r2SCAN+rVV10 gives SnCdAg2Se3S in Cm, #8 a Sn 5p orbital occupancy per atom of 2.0, a Se 4p orbital occupancy per atom of 4.8, a centroid of the occupied Se 4p PDOS (E_VBM = 0) of -2.86 eV, a S 3p orbital occupancy per atom of 4.9 and a centroid of the occupied S 3p PDOS (E_VBM = 0) of -3.31 eV. r2SCAN meta-GGA predicts that Rh4Y3Ge4 in Immm, #71 has a Drude plasma energy ħΩ_p of 3.16 eV, a root-mean-square Fermi velocity of 4.02 ×10⁵ m/s, an electrical resistivity times electron MFP of 20.6 ×10⁻¹⁶ Ω m², a lowest plasma frequency ωp of 2.21 eV, a largest principal value of ωp of 3.69 eV and a ρ × λ (best axis) of 14.9 ×10⁻¹⁶ Ω m².